Si(100)-(2×1), with one H on each dimer atom, then modified (added HF: 1.7 per nm²), recoil ejection of H from the surface, kick along the outward normal to the H atom, which has 1 H-Si bond to the surface and is outermost, 1.18 nm² cell at 0 K by HSE06 on r2SCAN geometries (remark: the same calculation in r2SCAN missed its lab check on differences between elements' cohesive energies) → frozen-atom removal energy (to take neutral H far away with every atom frozen) 3.48 eV